formula	system	method	remark	result
Ru(0001)-(2×2) with 0.25 ML of O in hcp sites	surface Ru atom (bonded to H, O and 9 Ru, and to Si of the adsorbate; 1.0 Å below the adsorbate-free surface's top heavy atom; one of 2 alike) beside reacted SiH3(NMe2) (split into C2H7NSi (on Ru) and 2 × H (on Ru)), coverage = 0.99/nm2	r2SCAN ΔSCF on r2SCAN+rVV10 geometries	its lab check passed, but had no case like this; other products may be lower	Ru 3d5/2 BE (vs. E$_F$, one-point calibration to experiment) 279.96 eV; ΔBE(Ru 3d5/2) vs. the substrate peak -0.04 eV; Ru 3d5/2 initial-state shift vs. the substrate line -0.04 eV; ΔBE_final(Ru 3d5/2) vs. substrate peak 0.00 eV
bare RuAl(110)	surface Ru atom (bonded to 6 Al and 4 Ru, and to Cl of the adsorbate; level with the adsorbate-free surface's top heavy atom; one of 2 alike) beside reacted InCl3 (split into ClIn (on Ru) and 2 × Cl (on Al and Ru)), coverage 1.00 per nm²	r2SCAN ΔSCF on r2SCAN+rVV10 geometries	its lab check passed, but had no case like this; its calibration, in a metal, may not carry over; other products may be lower	Ru 3d5/2 BE (vs. E$_F$, one-point calibration to experiment) 278.66 eV